First-principles data

According to DFT (PBEsol), monoclinic Sc<sub>10</sub>TaGe<sub>5</sub> (scandium tantalum germanide) [C2/m] (close pair) has a density of states within about 0.4 eV of the Fermi energy of 0.836 states/eV per atom and an energy of the pair relative to the two isolated defects of -0.238 eV.